Computed values

At the SevenNet-l3i5+D3(BJ) (machine-learned potential) level, AsBaFMg (space group #129) shows an E_form of -2.10 eV atom⁻¹.
According to r2SCAN+SOC, Ag₆Al (space group #139) (remark: doubtful: it includes the strain energy of another functional's geometry) has an E_form of -0.02 eV atom⁻¹.
At the DFT-PBEsol level, Hf3GaC (space group Cmcm) shows an E_form of -0.73 eV atom⁻¹.
According to PET-OMat-S (machine-learned potential), InPt₂U₂ (space group #127) (remark: not the ground state) has an E_form of -0.56 eV atom⁻¹.
At the DFT (r2SCAN) level, Ni4Pt4Cu (space group I4/mmm) shows an E_form of -0.06 eV atom⁻¹.
According to DFT (r2SCAN), NbAl4 (space group Cm) has an E_form of -0.21 eV atom⁻¹.
At the SevenNet-l3i5 (machine-learned potential) level, AlNiPdRh (space group #216) shows an E_form of -0.52 eV atom⁻¹.
At the DFT (r2SCAN) level, AgNbS₃ (space group #63) shows an E_form of -0.80 eV atom⁻¹.